Q: What does r2SCAN+rVV10 give for a (111)-oriented Ga2KNaTe4 surface in No. 15 (against: water) (remark: a learned potential puts a cut that couldn't be used 0.07 J/m² lower)?
A: The semilocal ionization energy is 4.83 eV and the electron affinity at the semilocal level is 3.37 eV.

Q: What does r2SCAN give for AlBeN4PZn in No. 7?
A: The net spin moment is 0.0 μB per atom.

Task: estimate the r2SCAN, with a core hole result for Co2GeMn2Ni2Sn in No. 115 (element: Ni).
Answer: site-averaged nickel 2p3/2 XPS binding energy calculated with a core hole 852.94 eV and range of Ni 2p3/2 core-level binding energies across sites 0.00 eV

Q: What does r2SCAN+rVV10 give for a (10-11)-oriented GaIn3Ni8TaTe8 surface in No. 194 (non-spin-polarized)?
A: The γ_surf is 0.9 J/m2.